First-principles data

DFT-r2SCAN predicts that Yb5Pb3 (P63/mcm) has a μ_0M_s of 0.058 T and a spin polarisation P(E_F) of -73 %.
DFT-r2SCAN predicts that TiYGe₄ (Amm2) has a Bader volume averaged over Y sites of 15.4 Å^3, a Bader volume averaged over Ti sites of 11.1 Å^3 and a Bader volume averaged over Ge sites of 21.4 Å^3.
DFT-r2SCAN gives Ba8IrPt2 (C2/m) a Bader volume averaged over Ba sites of 46.3 Å^3, a Bader volume averaged over Ir sites of 47.6 Å^3 and a Bader volume averaged over Pt sites of 45.6 Å^3.
DFT-r2SCAN gives Na3Cd2IrO6 (C2/m) an Ir-site μ_spin magnitude (incl. SOC) of 0.75 Bohr magnetons and an O-site μ_spin magnitude (incl. SOC) of 0.10 Bohr magnetons.
r2SCAN+rVV10 gives Ag2MgBr4 (I-42m) a mean atomic volume of 30 Å³/atom.
DFT-r2SCAN predicts that MoTi₂Ge (P4/mmm) has a Mo NQCC (absolute value) of 3.84 MHz, a highest ν_NQR(Mo) of 1.15 MHz, an EFG V_zz (Ge) of 1.23 ×10²¹ V/m², an EFG asymmetry (Ge) of 0.00, a Ge NQCC (absolute value) of 5.82 MHz and a highest ν_NQR(Ge) of 0.970 MHz.
DFT-r2SCAN gives SnPd₂Sb (Pbcm) a density of states at the Fermi level with spin-orbit coupling of 0.40 per eV per atom.
r2SCAN with spin–orbit coupling gives Ba₃SbBO₃ (P6₃/mmc) a valence-band spin splitting Δ_v of 0.00 meV, a valence-band linear Rashba/Dresselhaus spin-splitting coefficient of 0.00 eV Å, a spin splitting of the conduction band of 0.00 meV and a spin-splitting parameter α of the conduction band of 0.00 eV Å.
DFT-r2SCAN gives TaNb6 (I4/mmm) a tantalum 5d occupation number per atom of 3.9, an occupied Ta 5d band center relative to the Fermi level of -1.67 eV, a niobium 4d occupation number per atom of 4.2 and an occupied Nb 4d band center relative to the Fermi level of -1.65 eV.
DFT-r2SCAN gives Zr₂Se (P6₃/mmc) a zirconium 4d occupation number per atom of 3.0, an occupied Zr 4d band center relative to the Fermi level of -2.09 eV, a selenium 4p occupation number per atom of 4.5 and an occupied Se 4p band center relative to the Fermi level of -5.04 eV.
DFT-r2SCAN gives TaRu₃Ca₂Ba₆O₁₈ (P3m1) a Bader volume averaged over Ba sites of 23.5 Å^3, a Bader volume averaged over Ca sites of 10.6 Å^3, a Bader volume averaged over Ru sites of 9.6 Å^3, a Bader volume averaged over Ta sites of 8.9 Å^3 and a Bader volume averaged over O sites of 13.8 Å^3.
DFT-r2SCAN predicts that Mg₂SrSi₂ (I4/mmm) has an EFG V_zz (Sr) of 2.44 ×10²¹ V/m², an EFG asymmetry (Sr) of 0.00, a Sr NQCC (absolute value) of 18.0 MHz, a highest ν_NQR(Sr) of 3.00 MHz, an EFG V_zz (Mg) of -0.35 ×10²¹ V/m² and an EFG asymmetry (Mg) of 0.00.
DFT-r2SCAN gives Sn₂Fe₂Y₂C (C2/m) a C44 of 73.5 GPa, a C55 of 50.2 GPa, a C66 of 43.7 GPa, a C15 of 10.4 GPa, a C25 of 2.8 GPa and a C35 of -1.1 GPa.
DFT-r2SCAN gives Zn₉Co₃Sc (C2/m) (remark: metallic, and in good metals electrons carry most of the heat) a Pugh's ductility index (B/G) of 2.31, a longitudinal sound velocity v_L of 4.86 km/s, a transverse sound velocity of 2.55 km/s, an average sound speed v_avg of 2.85 km/s, a θ_D of 353 K and a minimum lattice thermal conductivity of 0.96 W/mK.
r2SCAN+rVV10 shifted to the HSE06 gap predicts that C₆H₉N₅O₄ (P-1) has a static refractive index n(0) of 1.67, a high-frequency relative permittivity of 2.80, a refractive index at 589 nm of 1.70, a birefringence in the long-wavelength limit of 0.344, an optical anisotropy Δn (589 nm) of 0.374 and an Abbe value of 37.
DFT-r2SCAN gives CsK2CuO2 (I4/mmm) an energy above hull (E_hull) of 14 meV per atom, an atomisation energy per atom of 3.17 eV per atom and a mass density of 3.79 g/cm³.
DFT-r2SCAN predicts that In₂BiSrO₆ (R3) has a Bi NQCC (absolute value) of 101 MHz and a highest ν_NQR(Bi) of 16.8 MHz.
r2SCAN+rVV10 gives MoTeSe (R3m) an energy separation between the two highest valence bands of 1.24 eV.
DFT-r2SCAN predicts that Cu₃PtMg₂ (R-3m) has a mean atomic volume of 15 Å³/atom.
DFT-r2SCAN gives RhZr₂Ge (Pmc2₁) (remark: metallic, and in good metals electrons carry most of the heat) a Pugh's ductility index (B/G) of 2.55, a longitudinal sound velocity v_L of 5.31 km/s, a transverse sound velocity of 2.69 km/s, an average sound speed v_avg of 3.02 km/s, a θ_D of 338 K and a minimum lattice thermal conductivity of 0.84 W/mK.
r2SCAN+rVV10 gives BiCa₂Sb (R3m) a nearest-neighbour bond length d(Bi–Sb) of 3.05 Å and a nearest-neighbour bond length d(Ca–Sb) of 3.15 Å.
r2SCAN+rVV10 gives BiLiI₄ (P2/m) a Bi NQCC (absolute value) of 221 MHz and a highest ν_NQR(Bi) of 36.8 MHz.
r2SCAN+U predicts that MnSrF₄ (Cmc2₁) has a Néel point of 23 K, a mean-field ordering temperature of 61 K, a Weiss constant θ of -62 K, a magnon band width of 6.3 meV and a maximum magnon velocity of 3.4 km/s.
r2SCAN+rVV10 gives C₆H₃FeN₂O₅ (C2/c) a Bader volume averaged over Fe sites of 7.8 Å^3, a Bader volume averaged over C sites of 6.7 Å^3, a Bader volume averaged over O sites of 15.4 Å^3, a Bader volume averaged over N sites of 13.5 Å^3 and a Bader volume averaged over H sites of 5.3 Å^3.
DFT-r2SCAN gives HfTiCSe (P-6m2) a bulk modulus of 167 GPa.
r2SCAN+rVV10 gives PuNa₂Br₅ (Cmcm) a theoretical energy band gap of 0.9 eV.
DFT-r2SCAN gives Ag5IO6 (R-3c) a mean net atomic charge of Ag from Bader analysis of 0.65 e, a mean net atomic charge of I from Bader analysis of 3.47 e and a mean net atomic charge of O from Bader analysis of -1.12 e.
DFT-r2SCAN predicts that AlNiLu (P-62m) has a Lu 5d partial density of states at the Fermi level per eV per Lu atom of 0.72, a Lu 4f partial density of states at the Fermi level per eV per Lu atom of 0.006, a Ni 3d partial density of states at the Fermi level per eV per Ni atom of 0.46 and an Al 3p partial density of states at the Fermi level per eV per Al atom of 0.56.
r2SCAN+rVV10 gives C₆H₄O₄N₂·2H₂O (P-1) a mean net atomic charge of C from Bader analysis of 0.98 e, a mean net atomic charge of H from Bader analysis of 0.52 e, a mean net atomic charge of O from Bader analysis of -1.25 e and a mean net atomic charge of N from Bader analysis of -1.27 e.
DFT-r2SCAN predicts that SrIrGa2 (Cmcm) has a Sr 4d partial density of states at the Fermi level per eV per Sr atom of 0.36, an Ir 5d partial density of states at the Fermi level per eV per Ir atom of 0.49, a Ga 4s partial density of states at the Fermi level per eV per Ga atom of 0.057 and a Ga 4p partial density of states at the Fermi level per eV per Ga atom of 0.41.
DFT-r2SCAN gives Cs2AgPu3O12 (R-3m) a valence band effective density of states N_v at 300 K of 6e+20 per cm³, an E(VB) − E(VB−1) in the spin channel of the valence-band maximum of 0.00 eV and an energy distance to the opposite-spin VBM of 0.02 eV.
r2SCAN+U predicts that Sr4Mn3O10 (I4/mmm) has an energy above hull (E_hull) of 20 meV per atom and a mass density of 5.62 g/cm³.